Simulation summary

We ran DFT-PBEsol on lead iron nitride (Pb3FeN3) in P63/m, hexagonal and found that its density of states within about 0.4 eV of the Fermi level is 0.612 states/eV per atom.
We ran DFT (r2SCAN) on tantalum niobium arsenide (TaNb5As6) in P-6m2, hexagonal and found that its density of states within about 0.4 eV of the Fermi level is 0.237 states/eV per atom.
We ran DFT (r2SCAN) on Mn in Fmmm, orthorhombic and found that its density of states within about 0.4 eV of the Fermi level is 1.157 states/eV per atom and its largest spin moment on one atom is 2.391 μB. In the lab, Mn (α, I-43m) shows an ordered moment of 0.5 μB (for Mn, neutron diffraction).
When Mo6PtAl intermetallic in P-4m2, tetragonal (+3% axial strain along [100] at fixed cross-section) is calculated with DFT-PBEsol, the density of states within about 0.4 eV of the Fermi level is 0.767 states/eV per atom, the energy relative to the unstrained cell is 18.68 meV/atom and the uniaxial stress, positive in tension is 12.96 GPa.
We ran DFT-PBE on Zr2Ag intermetallic in Fmmm, orthorhombic and found that its density of states within about 0.4 eV of the Fermi level is 0.708 states/eV per atom.
When barium zirconium lead oxide (Ba3ZrPb2O9) in P4/mmm, tetragonal is calculated with WC (remark: doubtful), the density of states within about 0.4 eV of the Fermi level is 0.059 states/eV per atom.
When CoSrSO2 in P4/mmm, tetragonal is calculated with DFT-PBEsol, the density of states within about 0.4 eV of the Fermi level is 0.754 states/eV per atom and the largest spin moment on one atom is 1.920 μB.
When Lu2ScMg9 intermetallic in P-3m1, trigonal is calculated with PW91, the density of states within about 0.4 eV of the Fermi level is 0.800 states/eV per atom.
We ran DFT-PBE on Pt2PbS2Te in P-4m2, tetragonal (ε_biax = +0.8% in the (100) plane) (remark: doubtful) and found that its density of states within about 0.4 eV of the Fermi level is 0.280 states/eV per atom.
When TaNb3O8 in Pmmm (+1.5% biaxial strain in the (001) plane, other dimensions held) is calculated with DFT-PBEsol, the density of states within about 0.4 eV of the Fermi level is 0.491 states/eV per atom, the energy relative to the unstrained cell is 9.469 meV/atom and the mean in-plane stress, positive in tension is 8.845 GPa.
We ran DFT-PBE on ordered Bi2Se0.75S0.25 in P3m1, trigonal and found that its density of states within about 0.4 eV of the Fermi level is 0.443 states/eV per atom.
When ordered Hf0.5Ti0.5TaNbC3 in P3m1, trigonal (under uniaxial strain of +1.2% in the [0001] direction) is calculated with DFT-PBEsol, the density of states within about 0.4 eV of the Fermi level is 0.308 states/eV per atom, the energy relative to the unstrained cell is 2.274 meV/atom and the uniaxial stress, positive in tension is 5.504 GPa.
When ReMo3S5Se3 in Pm, monoclinic (+1.5% biaxial (001) strain at constant perpendicular cell length) is calculated with GFN1-xTB (tight binding) (remark: doubtful: it relaxed to a cell whose proportions differ from the given one's by over 8%), the density of states within about 0.4 eV of the Fermi level is 0.285 states/eV per atom, the energy relative to the unstrained cell is 3.743 meV/atom and the mean in-plane stress, positive in tension is 2.152 GPa.
When Cu5ZnO6 in P-3m1 is calculated with DFT-PBE, the density of states within about 0.4 eV of the Fermi level is 0.685 states/eV per atom.
We ran DFT-PBE on Ge2Sn in P3m1, trigonal (-2.25% biaxial (0001) strain at constant perpendicular cell length) and found that its density of states within about 0.4 eV of the Fermi level is 0.155 states/eV per atom and its mean in-plane stress, positive in tension is -2.921 GPa.
We ran r2SCAN+rVV10 on SbNiO3 in P4mm, tetragonal and found that its density of states within about 0.4 eV of the Fermi level is 0.335 states/eV per atom.
When La-123 (Cu3LaBa2O7) (ε_biax = -1% in the (001) plane) is calculated with DFT-PBEsol, the density of states within about 0.4 eV of the Fermi level is 0.403 states/eV per atom.
When TiMo2Ni9 intermetallic in R3m, rhombohedral (under uniaxial strain of -1% in the [0001] direction) is calculated with DFT-PBEsol, the density of states within about 0.4 eV of the Fermi level is 0.902 states/eV per atom, the energy relative to the unstrained cell is 1.281 meV/atom and the uniaxial stress, positive in tension is -3.421 GPa.
When cubic PdSe2 (ε_biax = +0.75% in the (110) plane) is calculated with TPSS, the density of states within about 0.4 eV of the Fermi level is 0.587 states/eV per atom.
When WTaSSe3 in Pm, monoclinic (under uniaxial strain of +1.5% in the [100] direction) is calculated with PBE+D3(BJ), the density of states within about 0.4 eV of the Fermi level is 0.346 states/eV per atom, the energy relative to the unstrained cell is 1.943 meV/atom and the uniaxial stress, positive in tension is 2.353 GPa.
We ran DFT-PBE on tantalum niobium nitride (Ta2NbN3) in Pmc21, orthorhombic (ε_biax = +1% in the (100) plane) and found that its density of states within about 0.4 eV of the Fermi level is 0.125 states/eV per atom, its energy relative to the unstrained cell is 4.453 meV/atom and its mean in-plane stress, positive in tension is 6.309 GPa.
When Hf3NbO8 in P-4m2 (+0.8% biaxial strain in the (110) plane) is calculated with DFT (r2SCAN) (remark: doubtful: the average over energy may be far from the value at the Fermi level itself, and can even change the other way), the density of states within about 0.4 eV of the Fermi level is 0.258 states/eV per atom.
We ran DFT-PBEsol on hafnium zirconium niobium nitride (HfZr4NbN6) in Cm, monoclinic (ε_biax = -1.5% in the (001) plane) and found that its density of states within about 0.4 eV of the Fermi level is 0.332 states/eV per atom, its energy relative to the unstrained cell is 10.25 meV/atom and its mean in-plane stress, positive in tension is -9.643 GPa.
We ran DFT (LDA) on yttrium nickel boride (YNi4B) in P6/mmm, hexagonal (ε_biax = +2.4% in the (10-10) plane) and found that its density of states within about 0.4 eV of the Fermi level is 0.570 states/eV per atom, its energy relative to the unstrained cell is 14.43 meV/atom and its mean in-plane stress, positive in tension is 7.965 GPa.